With r2SCAN meta-GGA, we obtain for a Ga atom (bonded to 4 O; 3.55 Å from the defect) at an O vacancy holding one H (charge +1; as H on metal; the missing O was bonded to 2 In and 2 Ga; nearest metals Ga at 1.9 Å, In at 2.3 Å, Ga at 2.5 Å, In at 2.8 Å and Ga at 3.6 Å) in amorphous multicomponent oxide with In, Ga and Zn cations in a mole ratio of 2:3:1 (remark: such values missed their lab check; a learned potential made the glass) a quadrupole coupling C_Q of ⁷¹Ga of -17.5 MHz and a field-gradient asymmetry η of 0.69.